{"formula": "NiMo5Ir2", "sg": "P-4m2, No. 115", "case": "lattice fixed to that of TiMo5Ir2", "xc": "DFT (PBEsol)", "density of states within about 0.2 eV of the Fermi level [states/eV per atom]": 1.044}
{"formula": "Nb3Ru4Ti", "sg": "I4/mmm", "xc": "DFT (r2SCAN)", "density of states within about 0.2 eV of the Fermi level [states/eV per atom]": 0.863}
{"formula": "Ba3GaAlSn2", "sg": "Imm2, No. 44", "xc": "DFT (PBEsol)", "density of states within about 0.2 eV of the Fermi level [states/eV per atom]": 0.376, "shear modulus (Hill average) [GPa]": 20.85, "Young's modulus (Hill average) [GPa]": 51.97, "Poisson's ratio (Hill average)": 0.246, "longitudinal speed of sound in a polycrystal [km/s]": 3.450, "transverse speed of sound in a polycrystal [km/s]": 2.002}
{"formula": "VO2", "sg": "I41/amd", "xc": "DFT (r2SCAN)", "density of states within about 0.2 eV of the Fermi level [states/eV per atom]": 0.406, "spin polarisation near the Fermi level [%]": 100, "largest spin moment on one atom [μB]": 1.128, "energy relative to the fluorite structure [meV/atom]": -275.2}